{"compound": "solid Cu2(C8H18Si2)2(C2O4) (C8H18Si2 has SMILES C[Si](C)(C)C#C[Si](C)(C)C, C2O4 has SMILES O=C([O-])C(=O)[O-])", "system": "molecular crystal, space group C2/c, Z = 2 in the primitive cell", "method": "rev-vdW-DF2", "average length of the Cu–O bonds [angstrom]": 2.002, "average length of the Cu–C bonds [angstrom]": 1.961, "smallest intermolecular O–H separation [angstrom]": 2.52, "closest intermolecular H···H contact [angstrom]": 2.27, "closest intermolecular C···C contact [angstrom]": 3.45, "smallest intermolecular Cu–C separation [angstrom]": 3.45}